Within DFT (r2SCAN), La2NiGe (space group No. 11) is found to have an average net Bader charge per La atom of 1.23 e, an average net Bader charge per Ni atom of -1.08 e and an average net Bader charge per Ge atom of -1.38 e.

VNiAl (space group Cmcm) was studied in DFT (r2SCAN), where its average net Bader charge per V atom equals 0.46 e, its average net Bader charge per Ni atom equals -1.80 e and its average net Bader charge per Al atom equals 1.34 e.

Within DFT (r2SCAN), K2Cu2ThS4 (space group No. 12) is found to have an average net Bader charge per K atom of 0.82 e, an average net Bader charge per Cu atom of 0.44 e, an average net Bader charge per Th atom of 2.29 e and an average net Bader charge per S atom of -1.20 e.

Within r2SCAN+rVV10, Tl6SI2Cl2 (space group C2/m) is found to have an average net Bader charge per Tl atom of 0.59 e, an average net Bader charge per S atom of -0.99 e, an average net Bader charge per I atom of -0.56 e and an average net Bader charge per Cl atom of -0.70 e.

Within DFT (r2SCAN), Pd7Ge2Te (space group No. 139) is found to have an average net Bader charge per Pd atom of -0.18 e, an average net Bader charge per Ge atom of 0.53 e and an average net Bader charge per Te atom of 0.18 e.

Ba2Pt4ZnGe3 (space group P-4m2) was studied in DFT (r2SCAN), where its average net Bader charge per Ba atom equals 1.30 e, its average net Bader charge per Pt atom equals -0.97 e, its average net Bader charge per Zn atom equals 0.42 e and its average net Bader charge per Ge atom equals 0.29 e.

Within DFT (r2SCAN), LiOsO2F2 (space group P21/c) is found to have an average net Bader charge per Li atom of 0.92 e, an average net Bader charge per Os atom of 2.47 e, an average net Bader charge per O atom of -0.96 e and an average net Bader charge per F atom of -0.73 e.

Bi3Te4 (space group No. 65) was studied in r2SCAN+rVV10, where its average net Bader charge per Bi atom equals 0.68 e and its average net Bader charge per Te atom equals -0.51 e.

Within DFT (r2SCAN), Nb2Pd3 (space group No. 139) is found to have an average net Bader charge per Nb atom of 0.99 e and an average net Bader charge per Pd atom of -0.66 e.

RbCu2NiCl8 (space group No. 147) was studied in r2SCAN+U+rVV10, where its average net Bader charge per Rb atom equals 0.88 e, its average net Bader charge per Cu atom equals 0.99 e, its average net Bader charge per Ni atom equals 1.17 e and its average net Bader charge per Cl atom equals -0.50 e.

TiZn (space group No. 51) was studied in DFT (r2SCAN), where its average net Bader charge per Ti atom equals 0.98 e and its average net Bader charge per Zn atom equals -0.98 e.

Within r2SCAN+rVV10, CsBa2US5 (space group No. 71) is found to have an average net Bader charge per Cs atom of 0.83 e, an average net Bader charge per Ba atom of 1.49 e, an average net Bader charge per U atom of 2.16 e and an average net Bader charge per S atom of -1.19 e.

Ti3Zn5 (space group Cmmm) was studied in DFT (r2SCAN), where its average net Bader charge per Ti atom equals 1.04 e and its average net Bader charge per Zn atom equals -0.62 e.

HfFeNi4 (space group No. 216) was studied in DFT (r2SCAN), where its average net Bader charge per Hf atom equals 1.67 e, its average net Bader charge per Fe atom equals 0.29 e and its average net Bader charge per Ni atom equals -0.49 e.

NbPd15Zn4 (space group No. 123) was studied in DFT (r2SCAN), where its average net Bader charge per Nb atom equals 1.56 e, its average net Bader charge per Pd atom equals -0.25 e and its average net Bader charge per Zn atom equals 0.56 e.

Within r2SCAN+rVV10, Cs2LiBiCl6 (space group No. 225) is found to have an average net Bader charge per Cs atom of 0.88 e, an average net Bader charge per Li atom of 0.92 e, an average net Bader charge per Bi atom of 1.76 e and an average net Bader charge per Cl atom of -0.74 e.

Within r2SCAN+U, CuFe2(P2O7)2 (space group No. 14) is found to have an average net Bader charge per Cu atom of 1.27 e, an average net Bader charge per Fe atom of 2.09 e, an average net Bader charge per P atom of 3.90 e and an average net Bader charge per O atom of -1.50 e.

Within DFT (r2SCAN), Y4MnGe8 (space group No. 25) is found to have an average net Bader charge per Y atom of 1.65 e, an average net Bader charge per Mn atom of 0.17 e and an average net Bader charge per Ge atom of -0.85 e.

Mg2ZnIn (space group No. 139) was studied in DFT (r2SCAN), where its average net Bader charge per Mg atom equals 1.46 e, its average net Bader charge per Zn atom equals -1.19 e and its average net Bader charge per In atom equals -1.74 e.

Within r2SCAN+rVV10, Tl4Sn5S12 (space group No. 2) is found to have an average net Bader charge per Tl atom of 0.65 e, an average net Bader charge per Sn atom of 1.64 e and an average net Bader charge per S atom of -0.90 e.

Within DFT (r2SCAN), Yb2HfH8 (space group No. 44) is found to have an average net Bader charge per Yb atom of 1.52 e, an average net Bader charge per Hf atom of 2.01 e and an average net Bader charge per H atom of -0.63 e.

NdGaGe2O7 (space group P21/c) was studied in DFT (r2SCAN), where its average net Bader charge per Nd atom equals 2.31 e, its average net Bader charge per Ga atom equals 2.03 e, its average net Bader charge per Ge atom equals 2.48 e and its average net Bader charge per O atom equals -1.33 e.

CePtSn (space group No. 189) was studied in DFT (r2SCAN), where its average net Bader charge per Ce atom equals 1.49 e, its average net Bader charge per Pt atom equals -1.54 e and its average net Bader charge per Sn atom equals 0.04 e.

Within r2SCAN+U, Mn(SO4)2 (space group R3) is found to have an average net Bader charge per Mn atom of 2.10 e, an average net Bader charge per S atom of 4.06 e and an average net Bader charge per O atom of -1.28 e.